- orthorhombic lead chloride (100)/cubic lithium hydride (100): r2SCAN+rVV10 work of separation 0.15 J m-2, shortest distance across the interface 2.72 Å, interface dipole potential step ΔV -0.19 eV
- BaSn₀.₇₅Zr₀.₂₅O₃/Bi₀.₅Y₀.₅InO₃ heterojunction on a (001) La₀.₅Y₀.₅InO₃ substrate: a dielectric-dependent hybrid with spin–orbit coupling (remark: this method failed a lab check: barrier for electrons) conduction band offset ΔE_c (positive if lower in BaSn0.75Zr0.25O3) 0.813 eV
- hafnium oxide (101) (tetragonal zirconia type) covered by lead(111): r2SCAN+rVV10 equilibrium interface separation d_eq 2.75 Å
- Sc₃CoC₄ on 4H-SiC(0001̄): r²SCAN interfacial energy 1.56 J m-2